Formula	Symmetry	Case	Functional	Result
FeNb2O6	C2/m	(010)-oriented surface, 7.5 Å film	HSE06	electron affinity 2.74 eV
ZrTeSe4	P2/m	Hf_Zr center, 1 in 4	SCAN+rVV10	calculated largest Eg near the Fermi energy 0.905 eV; calculated HOMO-LUMO gap 0.905 eV